According to PBEsol ΔSCF on r2SCAN+rVV10 geometries, a surface Cu atom (bonded to 9 Cu, and to C of the adsorbate; 0.1 Å above the adsorbate-free surface's top heavy atom; one of 2 alike) beside intact adsorbed C2H2 on bare Cu(111) (coverage 1.14 per nm²) has a Cu 2p3/2 core-level binding energy relative to EF (calibrated against one experimental peak) of 932.78 eV and a Cu 2p3/2 relative binding energy (substrate line set to zero) of -0.03 eV.

According to DFT (r2SCAN), vanadium diffusing by the vacancy mechanism in tantalum disilicide (No. 180) (substitutional on the Ta site, paired with a Ta vacancy, chemical potentials limited by the elemental phases or spontaneous vacancy formation, competing compounds neglected) (remark: this method missed its lab check; an upper bound; diffusion in real samples may be far faster) has a Ta-rich activation energy for diffusion via equilibrium vacancies of 9.04 eV and a Si-rich activation energy for diffusion via equilibrium vacancies of 7.66 eV.

According to DFT (r2SCAN), a cobalt atom occupying an aluminum lattice site in rhombohedral lanthanum aluminum oxide (ground-state configuration in each charge state) (remark: rough, as the host's stress is far from linear; not checked against measurements) has a relaxation volume ΔV_rel of the 0 charge state of 0.3 Å3, a strain derivative of the formation energy in charge state 0 under tensile biaxial strain in the (001) plane of -12 meV/% and a strain derivative of the defect formation energy under uniaxial tension along [100], charge state 0 of -3 meV/%.

At the DFT (r2SCAN) level, monoclinic (P21/c) Hf0.5Zr0.5O2 with Gd on 6.25% of the cation sites, Ge on 3.12% of the cation sites and compensating vacancies on 1.56% of the O sites (stress-free, one quasi-random Zr15Hf14Gd2GeO63 cell) (remark: not checked against measurements) shows a mean optical dielectric constant of 4.61.

According to transition-state theory on r2SCAN+rVV10, the etch step (*Si)GeH2(OH) + H(g) → *Si• + GeH3(OH)(g) (H• breaking the last Ge-Si back bond, from the Ge side) on Si(111):H (1 H per top Si) (A_cell = 1.15 nm²) (remark: this method missed its lab check on barriers; a lower path may exist; for an etchant aimed at that atom, though a free one may go elsewhere; semilocal DFT tends to lower or remove radicals' barriers) has a log10 of the reaction rate per free site in s⁻¹ from the gas phase at 1 Torr and 25 °C of 5.6, a log10 of the reaction rate per free site in s⁻¹ from the gas phase at 1 Torr and 250 °C of 5.5 and a log10 of the reaction rate per free site in s⁻¹ from the gas phase at 1 Torr and 600 °C of 5.4.

At the PBEsol + Kubo-Greenwood level, random substitution of tungsten by germanium in tungsten (No. 229) (defect-to-lattice-site ratio 6.0:100, frozen ions, orientationally averaged) (remark: spin-orbit coupling, which is left out, would probably raise it) shows a residual (zero-temperature) resistivity of 66.8 μΩ·cm and a ratio of residual resistivity ρ0 to defect content of 11 μΩ cm per % of sites.

According to hybrid DFT (HSE06), Sc on Hf's site next to W on Hf's site in monoclinic HfO2 (P21/c) (in its lowest form at each charge) (remark: not checked against measurements) has a (0/−) level relative to the valence band maximum of 3.72 eV, a pressure coefficient of the (0/-1) transition level relative to the valence band maximum of 15 meV/GPa and a shift per unit pressure of the (0/-1) trap depth measured from the conduction band edge, EC − ET of -14 meV/GPa.

According to harmonic transition-state theory on RPBE//rev-vdW-DF2, the reaction Al(C2H5)3* → Al(C2H5)2* + C2H5* on Al/Rh-terminated RhAl(110) precovered with 9.9 F per nm² (slab cell with a surface area of 1.01 nm²) (remark: the layer has a lower arrangement that the search missed; the surface itself rearranges; counts from the reactant's rearranged layer; the top may be too high, as its layer is in a higher form than the reactant's; the search may have missed a lower arrangement of the layer; may include a further rebuilding of the surface; any barrier to entering the layer is left out; may be too fast, as any rise to the separated fragments isn't counted) has a log10 of the reactive sticking coefficient at 300 °C, neglecting site blocking by the layer of -6.3.

According to HSE06-D3(BJ)//r2SCAN+rVV10 with a CCSD(T) cluster correction, the etch step (*O)3Si(OCH3) + HF(g) + NH3(g) → (*O)2SiF(OCH3) + *OH + NH3(g) (HF breaking the Si-O back bond, with NH3 as the proton's relay) on OCH3-terminated α-cristobalite SiO2(101) at 4.9 OCH3 nm⁻² (A_cell = 1.63 nm²) (remark: r2SCAN+rVV10 missed its lab check on barriers) has an activation energy from the adsorbed state of 1.05 eV, a transition-state energy relative to the separated reactants of 0.12 eV and a reverse barrier height (from an intermediate state) of 0.19 eV.

At the RPBE//r2SCAN+rVV10 level, the removal of one surface atom as CoBr3(g) on 12.8 Br atoms nm⁻² on initially bare CoSi2(111) ending in a Si-Co-Si trilayer (1.10 nm² slab cell) (remark: not checked against measurements; a rebuilt layer, which a real surface needn't reach; an upper bound) shows a ΔE_removal at the most favorable site found, with any ligands drawn from the surface of 2.46 eV.

According to rev-vdW-DF2, COOH coadsorbed with EtCp on Ru(10-15) (EtCp preadsorbed at 1.8 nm⁻²) (slab cell with a surface area of 1.69 nm²) has a nearest-neighbour O_ads–Ru_surf distance of 2.13 angstrom, a nearest-neighbour C_ads–Ru_surf distance of 2.03 angstrom, a largest O-C bond length inside the adsorbate of 1.35 angstrom and a d(O–H) in the adsorbate of 0.98 angstrom.

At the r2SCAN molecular dynamics level, one impact of a neutral 25 eV Kr atom on Mo(110), with half a layer of O in threefold hollows (2×1) (incident along the normal, on a line that passes 0.97 Å from Mo 0.1 Å below the top and 1.70 Å from Mo at the top, slab at 0 K, depths below the host's highest atom, negative above it) (remark: one trajectory, not a mean) shows a projectile depth at 54.9 fs of -0.96 angstrom, a projectile depth at 87.9 fs of -1.27 angstrom, a projectile depth at 114.9 fs of -1.83 angstrom, a projectile depth at 141.9 fs of -2.45 angstrom, a projectile depth at 189.9 fs of -3.61 angstrom and a projectile depth at 213.9 fs of -4.19 angstrom.

According to r2SCAN on r2SCAN+rVV10 geometries, a C atom (in C4F3; bonded to 2 C, and to N of the surface) of reacted hexafluorobutadiene (split into 3 × F (on Al) and C4F3 (on Al and N)) on bare (10-10) face of AlN (adsorption density 1.08 nm⁻²) (remark: other products may be lower; less sure, as electrons probably drifted into a level that the hole pulls down) has a Bader charge on core-ionised C, counting the hole's positive charge of -0.50 e and a Bader electron gain ΔN of the adsorbate in response to core ionization (overestimates the transferred charge) of 1.23.

At the HISS level, a carbon–carbon defect pair (C_Si–C_Si) in β-silicon nitride (No. 176) (M_tot = 1 μ_B at q = +1, M_tot = 0 μ_B at q = 0, metastable state at q = +1) (remark: the pair isn't bound at some charges; such barriers missed their lab check, and real ones can be far lower) shows a classical hole trapping barrier from configuration-coordinate potential energy curves, defect charge 0 before capture of 0.02 eV and a Marcus hole-capture barrier, q = 0 of 0.02 eV.

According to HSE06 on r2SCAN geometries, an O atom (bonded to 1 In and 2 Ga; 2.85 Å from the defect) at interstitial H (charge +1; as a hydroxyl; nearest metals Ga at 2.5 Å, Ga at 2.6 Å, Ga at 2.8 Å, Ga at 2.9 Å and In at 3.1 Å) in amorphous ternary oxide containing indium and gallium in a mole ratio of 1 to 2 (remark: such values missed their lab check; a learned potential made the glass; includes a lasting rearrangement of the glass) has a NQCC C_Q for ¹⁷O of 3.52 MHz.

According to ωB97X-D3(BJ), the pre-reaction complex of the gas-phase ligand exchange Hf(CH3)3I + Al(CH3)3 → Hf(CH3)4 + Al(CH3)2I (singlet state) has a S − S(separated reactants) at 298 K and 1 bar of -207.7 J/(mol K), a length of the additional Hf-Al bond between the two reactants of 2.66 angstrom, a Mayer bond order of the additional Hf–Al bond between the two reactants of 0.29, a length of the additional Hf-C bond between the two reactants of 2.61 angstrom, a Mayer bond order of the additional Hf–C bond between the two reactants of 0.39 and a length of the additional C-Al bond between the two reactants of 2.04 angstrom.

At the LAK on r2SCAN geometries level, a Ga atom (bonded to 4 O; 3.85 Å from the defect) at an O vacancy (charge 0; the missing O was bonded to 1 In, 1 Ga and 2 Zn; nearest metals Zn at 1.8 Å, In at 1.9 Å, Zn at 1.9 Å, Ga at 2.5 Å and Zn at 3.4 Å) in In-Ga-Zn oxide (amorphous, 1:1:2 metal atomic ratio) (remark: such values missed their lab check; a learned potential made the glass) shows a nuclear quadrupole coupling constant C_Q of ⁷¹Ga of 12.3 MHz.

According to DFT (r2SCAN), an In atom (neighbours O at 2.07, 2.11, 2.12, 2.15 and 2.17 Å; nearest metal In at 3.24 Å; 4.57 Å from the defect) at an O vacancy holding one H (charge 0; as H on metal; the missing O was bonded to 2 In, 1 Ga and 1 Zn; nearest metals Zn at 1.7 Å, Ga at 1.9 Å, In at 2.3 Å, In at 2.6 Å and In at 3.9 Å) in amorphous InGaZnO4 of low density (5.24 g/cm³) (remark: a learned potential made the glass; this form is never the stable one in HSE06) has a local s spin magnetization inside the PAW sphere of 0.003 electrons, a p-projected spin density integrated over the atomic PAW sphere of 0.001 electrons and a local d spin magnetization in the PAW sphere of 0.001 electrons.

At the r2SCAN+rVV10 level, the etch step CF4(g) → CF3 (on 1 O and 1 Sr) + F (on 4 Sr and 1 Ti), with the surface's Ti-O, Sr-O and Sr-O parted (CF4 breaking its C-F bond) on bare (001) face of tetragonal-phase SrTiO3, terminated by a SrO plane (1.21 nm² slab cell) shows a fluorine-carbon distance in the transition-state geometry, for the bond that breaks of 1.43 angstrom and a lower bound on the barrier's imaginary frequency along the reaction coordinate at the transition state of 378 1/cm.

According to DD-r2SCAN, an iridium interstitial in α-aluminium oxide (ground-state configuration in each charge state) (remark: the supercell may bias an open shell's anisotropy; not checked against measurements) has a linear strain dependence of the formation energy under in-plane biaxial tension on (001), defect charge +2, Fermi level pinned at the valence band edge of -231 meV/%, a lowest slope of formation energy vs. tensile strain among defect orientations, uniaxial stress along [100], charge +2, Fermi level at the valence band maximum of -111 meV/% and a max. dE_f/dε over orientations (uniaxial stress ∥ [100], tensile ε > 0, q = +2, EF = E_VBM) of -62 meV/%.

According to RPBE//rev-vdW-DF2, the reaction Al(CH3)3* → Al(CH3)2* + CH3* on Al-terminated θ-CuAl2(001) precovered with 2.2 Me-amd per nm² (1.83 nm² cell, Me-amd: N,N'-dimethylacetamidinate) (remark: the layer has a lower arrangement that the search missed; the clean surface's cell may differ in width) has a transition-state energy relative to that on the clean surface, both referenced to the gas phase of 0.83 eV.

According to DFT (r2SCAN), an O atom (bonded to 2 In, 1 Ga and 1 Zn; 3.20 Å from the defect) at an O vacancy (charge +2; the missing O was bonded to 4 In; nearest metals In at 2.1 Å, In at 2.4 Å, In at 2.4 Å, In at 2.7 Å and In at 3.6 Å) in amorphous In-Ga-Zn oxide (In:Ga:Zn = 10:1:1) (remark: such values missed their lab check; a learned potential made the glass) has a NQCC C_Q for ¹⁷O of -2.06 MHz and an EFG tensor asymmetry of 0.81.

According to ωB97M-V/SMD//B3LYP-D4 with 12 explicit outer waters, aqueous [Ba(C2H3O2)(H2O)8]⁺ (tricapped trigonal prismatic, singlet, ligand bound by 1 carboxyl O; ligand, in any protonation state: acetate) has a summed IAO partial charge of the outer waters of 0.23 e.

At the LAK on r2SCAN geometries level, an In atom (bonded to 5 O; 2.60 Å from the defect) at an O vacancy holding two H (charge 0; as two H on metals; the missing O was bonded to 1 In, 1 Ga and 2 Zn; nearest metals Ga at 1.6 Å, Zn at 1.9 Å, In at 2.5 Å, Zn at 2.7 Å and Zn at 3.4 Å) in In-Ga-Zn oxide (amorphous, 4:2:3 metal atomic ratio) (remark: such values missed their lab check, which had only other elements; a learned potential made the glass) shows a QCC C_Q for In-115 of 156 MHz.